formula; system; functional; low-frequency dielectric constant for E ⊥ c, clamped cell; κ33 (static, fixed strain)
Sr-Sn co-doped wurtzite AlN with 25% Sr and 25% Sn on the cation sites; stress-free, Al24Sr12Sn12N48 SQS supercell, one configuration; HSE06; 11.48; 13.67